Calculated properties

one Rh atom filling a single Si vacancy 3.0 Å beneath the Co/Si-terminated (100) facet of CoSi
functional: RPBE on rescaled rev-vdW-DF2 geometries
remark: the same calculation in rev-vdW-DF2 missed its lab check on pure metals
segregation energy relative to the equivalent site 4.4 Å below the surface (negative if this site is favored): -0.07 eV

Ti [P63/mmc], Ir on Ti's site at the top of the slip by 1/3[-12-10] on (10-10)
functional: r2SCAN meta-GGA
remark: not checked against measurements; the reference site may not be converged; this method probably overstates the magnetism
segregation energy at the site closest to the fault plane (negative = bound): -0.429 eV
ΔE_seg (most favorable site near the fault, negative = segregation favored): -0.666 eV

hexagonal CdSe [P6_3mc], single Se vacancy at the (0001) deformation fault (I2), q = 0
functional: HSE06 on r²SCAN geometries (VASP)
remark: not checked against measurements
segregation energy at the site closest to the fault plane (negative = bound): 0.028 eV
ΔE_seg (most favorable site near the fault, negative = segregation favored): -0.001 eV

cubic Au [Fm-3m], substitutional Zn solute on the Au site at a coherent (111) twin boundary
functional: r²SCAN (VASP)
remark: not checked against measurements
segregation energy at the site closest to the fault plane (negative = bound): -0.010 eV

cubic GaP [F-43m], substitutional B solute on the Ga site at a coherent (111) twin boundary, twinned by rotation, not reflection, net charge 0
functional: r²SCAN (VASP)
remark: not checked against measurements
segregation energy at the site closest to the fault plane (negative = bound): 0.057 eV
ΔE_seg (most favorable site near the fault, negative = segregation favored): -0.007 eV

Ag [Fm-3m], Al on Ag's site at the top of the slip by 1/6[11-2] on (111)
functional: PBEsol on r²SCAN geometries
remark: not checked against measurements
segregation energy E_seg on the site near the fault with the lowest r2SCAN energy, which this method does not place lowest, negative when bound: 0.003 eV

hexagonal Re [P6_3/mmc], substitutional Mn solute on the Re site at the (0001) deformation fault (I2)
functional: PBEsol on r²SCAN geometries
remark: not checked against measurements; this method finds another magnetic state
segregation energy at the site closest to the fault plane (negative = bound): -0.070 eV

cubic TiN [Fm-3m], substitutional Pd on the Ti site at the coherent (111) twin boundary with the mirror plane on the cation layer
functional: RPBE on r²SCAN geometries
remark: not checked against measurements; the reference site may not be converged; a lower structure may be missing
segregation energy at the site closest to the fault plane (negative = bound): -0.521 eV

cubic InP [F-43m], H interstitial at the (111) CTB, twinned by rotation, not reflection, net charge +1
functional: r²SCAN (VASP)
remark: not checked against measurements; a relaxation didn't converge; uncertain by about 0.005 eV from the potential step across the fault
minimum segregation energy over sites in the planar fault, for the side of the polar fault on which the defect has the lower energy, negative if bound to the fault: -0.014 eV
dopant segregation energy at the most favorable site near the fault, taken from the side of the polar fault with the lower dopant energy, negative values meaning segregation is favored: -0.033 eV

Br in place of one Al atom 2.9 Å below the Al-terminated NiAl(100) surface
functional: BEEF-vdW on rescaled rev-vdW-DF2 geometries
remark: the same calculation in rev-vdW-DF2 missed its lab check on pure metals; run without spin, though it may be magnetic
segregation energy relative to the equivalent site 5.7 Å below the surface (negative if this site is favored): -0.34 eV

hexagonal Si [P6_3/mmc], N_Si at the (0001) I3 (T2) stacking fault, q = +1
functional: PBEsol on rescaled r²SCAN geometries (VASP)
remark: not checked against measurements
segregation energy at the site closest to the fault plane (negative = bound): -0.029 eV
segregation energy E_seg on the site near the fault with the lowest r2SCAN energy, which this method does not place lowest, negative when bound: -0.016 eV

Zr in place of one N atom in the top plane of the N-terminated ε-TaN(10-11) surface, Zr relaxes off the site
functional: rev-vdW-DF2
remark: this method missed its lab check on pure metals; reference state: metastable, as a structure with a displaced host atom lies over 1 eV lower
segregation energy relative to the equivalent site 4.8 Å below the surface (negative if this site is favored): -8.04 eV

cubic Pt [Fm-3m], Pt-site Ir at the energy barrier top for 1/6[11-2] shear on (111)
functional: PBEsol on r²SCAN geometries
remark: not checked against measurements
segregation energy at the site closest to the fault plane (negative = bound): 0.031 eV
ΔE_seg (most favorable site near the fault, negative = segregation favored): -0.022 eV